How well do first-principles methods describe BaCu2Te2 (Pnma)?

### Lattice thermal conductivity at 300 K
| source | value | notes |
|---|---|---|
| Boltzmann equation in r2SCAN+rVV10 | 0.5 W/(m K) | calculated |
| r2SCAN+rVV10 | 0.49 W/(m K) | calculated |
| Boltzmann equation in PET-MAD, on a structure that the potential relaxed and DFT didn't, by the Boltzmann equation in a learned potential | 0.65 W/(m K) | calculated |
| measured | 0.9 W/(m K) | thermal conductivity, α-BaCu2S2 type, 298 K, without added Cu |